DFT results

Q: What does DD-PBE0 on HSE06 geometries give for B on C's site next to interstitial F in 4H-SiC [P63mc] (4H polytype, charge -1, spin 1/2, on the quasi-cubic site of C, about Cs symmetry, nucleus: C with 4 Si at 1.87 to 1.89 Å, 3.02 Å from the atom with the most spin, mean of 2 alike) (remark: this charge is never the stable one)?
A: The isotropic ¹³C hyperfine coupling a is 11.1 MHz, the axial ¹³C hyperfine coupling b (A∥ = a + 2b) is 3.48 MHz and the net spin on the atom (in its Voronoi cell) is 0.031 electrons.

Q: What does r²SCAN on HSE06 geometries give for N on C's site next to O on C's site in C [Fd-3m] (charge 0, spin 1/2, about Cs symmetry, nucleus: C with 3 C at 1.47 to 1.49 Å, with the most spin) (remark: in a test radical the isotropic part was over 25% off the all-electron value)?
A: The isotropic ¹³C hyperfine coupling a is 221 MHz and the axial ¹³C hyperfine coupling b (A∥ = a + 2b) is 79.4 MHz.